DFT results

formula, space group, system, theory, remark, result
SiO2 on the polar faces of 4H-SiC, -, "Si atom (bonded to 3 C at 1.75 to 1.80 Å; 3.6 Å from the defect's centre; 1.2 Å into the 4H-SiC from the interface at the Si face (0001) of 4H-SiC) at a C dangling bond (backed by three Si, a C adatom over a second-layer C) with N in place of the C (charge 0; 0.3 Å into the amorphous SiO2 from the interface at the Si face (0001) of 4H-SiC) in a stack", PBEsol ΔSCF on HSE06 geometries, atoms' shifts narrowly missed their lab check; one small model of the interface; atoms move off their sites; the frozen core made Si's shifts 12% too large in test molecules, "ΔEB(Si 2p) relative to the mean EB inside the 4H-SiC without the defect 0.32 eV; Si 2p ΔBE (initial-state part, ref. mean BE inside 4H-SiC without the defect) 0.52 eV; core-hole relaxation contribution to the Si 2p chemical shift vs. the defect-free 4H-SiC interior average -0.20 eV"
the reaction Si3H8* + F* → SiH3SiH2SiH2* + HF* on Si-terminated PtSi(011) (axes b < a < c) precovered with 5.1 F per nm², -, 1.58 nm² cell, harmonic transition-state theory on optB88-vdW//rev-vdW-DF2, the same calculation in rev-vdW-DF2 missed its lab check on clean surfaces' barriers; it may split as it lands; the surface itself rearranges, log10 of the forward rate constant in site⁻¹ s⁻¹ at 200 °C and unit coverages -9.4; log10 of the forward rate constant in site⁻¹ s⁻¹ at 300 °C and unit coverages -5.5; log10 of the forward rate constant in site⁻¹ s⁻¹ at 400 °C and unit coverages -2.8
non-crystalline In–Ga–Zn oxide with [In]:[Ga]:[Zn] = 3:2:1, -, "In atom (bonded to 6 O; 3.33 Å from the defect) at an O vacancy holding one H (charge -1; as H on metal; the missing O was bonded to 2 In and 2 Ga; nearest metals Ga at 1.6 Å, Ga at 1.7 Å, In at 2.5 Å, In at 2.9 Å and In at 3.5 Å)", LAK on r²SCAN geometries, "such values missed their lab check, which had only other elements; a learned potential made the glass; metals trap two of the electrons, and in HSE06 such forms are almost never as stable as charge +1; includes a lasting rearrangement of the glass", ¹¹⁵In quadrupolar coupling constant C_Q 165 MHz
P interstitial in a-Ta2N, -, "largest-void insertion with ionic relaxation, mean of the per-site values", r²SCAN, "this method missed its lab check; a learned potential made the glass; the glass settled further at some sites; other atoms move most in some hops; an estimate, as the glass settled further at some sites; single hops understate the barrier to diffusion", "dissolution energy at the saddle point of the lowest-barrier hop, relative to bulk P 0.20 eV"
amorphous InGaO_x (In/Ga = 1/2), -, "In atom (with a share of the trapped electrons; neighbours O at 2.17, 2.19, 2.20 and 2.25 Å; nearest metal In at 2.94 Å; 1.91 Å from the defect) at an O vacancy holding one H (charge -1; as H on metal; the missing O was bonded to 2 In and 1 Ga; nearest metals In at 1.9 Å, In at 1.9 Å, Ga at 1.9 Å, In at 3.3 Å and Ga at 3.5 Å)", r²SCAN, "such values missed their lab check, which had only other elements; a learned potential made the glass; metals trap two of the electrons, and in HSE06 such forms are almost never as stable as charge +1", ¹¹⁵In quadrupolar coupling constant C_Q 276 MHz; ηQ 0.47
α-Al2O3, R-3c, "La on Al's site next to a vacancy of O, charge -1, spin 1/2, about C1 symmetry, nucleus: Al with 5 O at 1.82 to 2.06 Å, 2.76 Å from the atom with the most spin", r²SCAN on HSE06 geometries, the isotropic part lacks core polarization, ²⁷Al isotropic hyperfine coupling constant 647 MHz; ²⁷Al dipolar hyperfine coupling b (A∥ = a_iso + 2b) 28.8 MHz
the reaction AlH2(Cp)* → AlH2* + (Cp)* on Al/Co-terminated CoAl(110), -, -, r²SCAN+rVV10//rev-vdW-DF2, "the same calculation in rev-vdW-DF2 missed its lab check; an adsorbate's ring lies on the surface, and has nearly left its metal; the energy of spin polarization is rev-vdW-DF2's; the program warned about an electronic state; the slab's lower magnetic state isn't used", activation barrier relative to the adsorbed reactant 0.74 eV
wurtzite aluminum nitride, P6_3mc, "nitrogen-site antimony, charge -1, spin 1/2, about Cs symmetry, nucleus: Al with 3 N at 1.92 to 1.93 Å, 1 Sb at 2.41 Å and 2 Al at 2.61 to 2.63 Å, with the most spin", PBEsol on HSE06 geometries, -, e²qQ/h of ²⁷Al -4.34 MHz; site spin magnetisation (Voronoi-cell integration) 0.235 electrons
"hydroxylated bixbyite In2O3(111), with 3.4 bridging OH per nm²", -, "reaction O-InMe2* + O3 → O-InMe(CH2-OOOH)* (oxidant's insertion; following O-H* + InMe3 → O-InMe2* + CH4; the grafted In is bonded to one O and one OH of the surface), 1.78 nm² cell", r²SCAN+rVV10, not checked against measurements; a higher saddle may lie on the way; a lower path may exist; one determinant describes ozone poorly, "Ea (relative to the adsorbed state) 0.91 eV; ΔETS with reactants at infinite separation as reference 0.05 eV; reverse activation energy 2.46 eV; energetic span δE, max(Ej − Ei) with state j after state i 0.91 eV"
NiAl (nickel monoaluminide), Pm-3m, "tensile axis [100], superimposed isotropic tension held at 2 GPa, remaining stresses relaxed, with the hydrostatically expanded crystal as the stress and strain reference", r²SCAN, not checked against measurements; approximate; only a few wavevectors were tested, critical true stress σc (elastic instability occurs first) 29.6 GPa; relative elongation ΔL/L0 at the first loss of stability 38.1 %
CaMgSi2O6 in non-crystalline form, -, "reaction Ca-O + H2 → Ca-H + H-O of one molecule with one Ca-O bond, for one 2.31 Å bond chosen for a low-energy transition state, attacked Ca bonded to 6 O, leaving O bonded to 1 Si and 2 Ca at 108° and 132° to that bond", r²SCAN on r²SCAN+rVV10 geometries, "barely checked against measurements; a learned potential made the glass; other bonds change too; probably about 0.2 eV too low, to judge by coupled cluster on molecules; the search is unsure in glasses with a metal; the attacked bond doesn't fully break", ΔE‡ (relative to the separated gas molecule and glass) 1.01 eV; energy barrier relative to the most stable pre-reaction complex at the bond 0.92 eV
distorted cubic TaN(100) without adsorbates, -, "C atom (bonded to 3 C and Ru) of intact adsorbed Ru(EtCp)2, surface concentration Γ = 0.65 nm⁻²", r²SCAN+rVV10, "the thin slab distorts; the surface is metastable, as it has a lower form; a lower magnetic state wasn't used; partly dissociated, with a bond stretched by over 18%; a bond of the surface opens", shortest C-C bond distance 1.42 angstrom; largest bonded C–C distance 1.49 angstrom; length of the C–Ru bond 2.41 angstrom; vertical distance above the highest heavy atom of the adsorbate-free surface 3.1 angstrom
OsAl, Pm-3m, "freestanding 1.48 nm thick membrane with (110) surface orientation, made, 7-layer slab", PBEsol + non-self-consistent spin-orbit coupling on rescaled r²SCAN geometries, -, N(EF) 0.796 states/(eV atom)
reaction Hf(CH3O)(MeCp)(CH3)* → Hf(CH3O)(MeCp)* + CH3* on Hf/N-terminated HfN(100), -, -, r²SCAN+rVV10//rev-vdW-DF2, this method puts whole depositions too far uphill, ΔE_rxn (species adsorbed separately) 0.13 eV
an α-In2Se3-type monolayer of AlInTe3 (Te-Al-Te-In-Te from the bottom), -, "the polar form is the one with its fourfold metal below, uniform polarization reversal at fixed lattice, starting with the fourfold metal below and sixfold above, s is the path length over all atoms", r²SCAN+rVV10, not checked against measurements, relative energy ΔE at path coordinate s = 2.99 Å 154.8 meV per 5-atom cell; relative energy ΔE at path coordinate s = 3.5 Å 156.6 meV per 5-atom cell; relative energy ΔE at path coordinate s = 3.89 Å 158.1 meV per 5-atom cell; relative energy ΔE at path coordinate s = 4.42 Å 166.0 meV per 5-atom cell; relative energy ΔE at path coordinate s = 4.65 Å 146.1 meV per 5-atom cell; relative energy ΔE at path coordinate s = 4.9 Å 90.4 meV per 5-atom cell
sixfold-coordinated site on ScF3(100), -, "reaction Sc* + pyridine(g) → Sc(py)* (py = pyridine) at a top Sc atom (originally bonded to 6 F), 1.62 nm^2 surface supercell", RPBE//r²SCAN+rVV10, not checked against measurements; a state may be metastable, ΔE_uptake of the ligand -0.18 eV
otherwise H-covered Si(001)-2×1, -, "reaction SiCl3* + H* → SiCl2* + HCl(g) (elimination from an adsorbed fragment; the group's Cl leaves with the other site's H) at neighbouring atoms of two dimers in one row (Si-SiCl3 and Si-H), 2.36 nm² cell", r²SCAN+rVV10, "not checked against measurements; a lower path may exist; the path ends above the lowest product, and the step's own rise may be far lower; the path's product lies well above the lowest", overall kinetic barrier for reaction and desorption (largest cumulative climb between any state and a later one) 3.47 eV
monoclinic arsenic triselenide, -, lithium interstitial, HSE, this charge state isn't settled, distance between Li and its nearest neighbor As in the -1 charge state 2.53 angstrom
PtAl2 (platinum dialuminide), Fm-3m, "freestanding 1.08 nm thick membrane with (100) surface orientation, made, thickness 7 atomic layers, two Al-terminated surfaces, T = 300 K, I ∥ [001]", RPBE on rescaled r²SCAN geometries, not checked against measurements, ballistic conductance per width G/W at -0.2 eV relative to the Fermi level 10.8 G₀/nm; ballistic conductance per width G/W at -0.1 eV relative to the Fermi level 10.9 G₀/nm; ballistic conductance per width G/W at +0.1 eV relative to the Fermi level 10.0 G₀/nm; ballistic conductance per width G/W at +0.2 eV relative to the Fermi level 11.3 G₀/nm
4H-SiC, P63mc, "Ga on Si's site next to interstitial O, in its lowest form at each charge", DD-r²SCAN, not checked against measurements, "donor level (1+/0) above Ev 0.52 eV; rate of change with pressure of ET − EV for the (+1/0) level 3 meV/GPa; pressure coefficient of the (+1/0) transition level relative to the conduction band, as depth below the CBM 0 meV/GPa"
Sn at the [1-10]-tilt Σ3 (112) coherent twin boundary in body-centered cubic W, -, solute concentration per unit boundary area: 1.36 nm⁻², r²SCAN, this method missed its lab check, "most negative segregation energy among the sites, from the most stable site in bulk W (negative = attractive) -0.46 eV"
non-crystalline In–Ga–Zn oxide with [In]:[Ga]:[Zn] = 1:4:1, -, "O atom (neighbours Ga at 1.83 Å (which has 4 O), Ga at 1.88 Å (5 O), Ga at 1.95 Å (5 O)), pristine structure from quench run 4, 1 eV line broadening, absolute energy scale set by the measured peak of ZnO", r²SCAN with a full core hole, such values missed their lab check; a learned potential made the glass, "O K-edge XANES onset energy at σ = 0.25 Mb 532.53 eV; O K-edge absorption centroid position in the 528–548 eV window 539.42 eV; O K-edge XAS peak position (1st of 2 peaks) 533.9 eV; E_peak (O K-edge XAS, 2nd of 2 peaks) 539.5 eV"
"alpha-cristobalite SiO2 (101) surface, single silanol coverage 4.9 /nm²", -, "reaction O-Cu(dmap)* + N2H4 → O-Cu(NHNH2)* + Hdmap (co-reactant's ligand exchange; following O-H* + Cu(dmap)2 → O-Cu(dmap)* + Hdmap; the grafted Cu is bonded to one O and one OH of the surface; dmap = 1-dimethylamino-2-propoxo), periodic surface cell, 1.63 nm²", r²SCAN+rVV10, the reference surface relaxed to a lower form, d(H–O) at the TS (bond formed) 1.39 angstrom; d(Cu–N) at the TS (bond formed) 1.99 angstrom; transition-state interatomic distance of the N–H bond broken in the reaction 1.14 angstrom; transition-state interatomic distance of the Cu–O bond broken in the reaction 2.83 angstrom; transition-state interatomic distance of the Cu–N bond broken in the reaction 1.96 angstrom; lower bound on ν_imag at the transition state 125 cm⁻¹
bare wurtzite ZnO(10-10), -, "etch step *ZnF + HF(g) → *ZnF-F + H (on 1 O), where F is shared with Zn (HF splitting its H-F bond; once the site has reacted with 1 HF), 1.34 nm² cell", HSE06-D3(BJ)//r²SCAN+rVV10, not checked against measurements; a barrierless path may exist; a higher saddle may lie on the way; a lower path may exist, forward barrier from the adsorbed state 0.67 eV; saddle-point energy relative to the separated-reactant asymptote -0.38 eV; reverse activation energy 0.60 eV